Calculated properties

optB88-vdW//r2SCAN+rVV10 predicts that the reaction HfCp2Cl2 → Hf(C5H5)2Cl* + Cl* (HfCp2Cl2 = dichlorobis(cyclopentadienyl)hafnium) at a full inhibitor layer of (dimethylamino)trimethylsilane (bound by SiMe3(NMe2) → SiC5H14N* + ½ H2; 1.9 per nm²), less one molecule per cell, on pristine Ru(0001) (1.57 nm² cell) (remark: not checked against measurements) has a ΔE$_{rxn}$ (separated reactants → adsorbed products) of -1.55 eV.
PBEsol gives beryllium- and titanium-codoped wurtzite GaN, with 4.17% and 4.17% of cation sites occupied, respectively (stress-free, one quasi-random Ga44Be2Ti2N48 cell) (remark: not checked against measurements) an open-circuit longitudinal sound velocity along the c axis of 7.93 km/s.